DFT results

We ran PBEsol on a (101)-oriented film of Pt-Ag-Cu compound Pt4AgCu5 (thickness ≈ 8 Å, indexed as {501} in the underlying tetragonal cell, Ru substituted for the outermost Cu) and found that its net moment is 0.04 μB per atom.
We ran HSE06 on the (100) face of Co-Ni compound CoNi [Pnma] (film thickness 8.5 Å) and found that its net moment is 1.45 μB per atom.
We ran HISS on the (100) face of Mn-Fe-Al compound MnFeAl2 [I-4m2] (film thickness 7.2 Å) and found that its net moment is 1.58 μB per atom.
When a (010) film of Ca2VO4 (about 14 Å thick (on the ordered crystal's own axes), with Pb for the outermost Ca) is calculated with BEEF-vdW, the net moment is 0.14 μB per atom.
When the (110) face of Co-Pd-Ni compound Co3PdNi2 [P4/mmm] (film thickness 3.5 Å) is calculated with r²SCAN, the net moment is 1.34 μB per atom.
We ran MS-PBEl on the Rh-Co-Al compound Rh4CoAl5 [P4/mmm] and found that its net moment is 0.05 μB per atom.
When the (11-20) face of HNiOCl [P63mc] (film thickness 5.0 Å) is calculated with r²SCAN, the net moment is 0.50 μB per atom.
We ran vdW-DF on the Nb-Mn-Ru-Ir compound NbMnRuIr [F-43m] and found that its net moment is 1.19 μB per atom.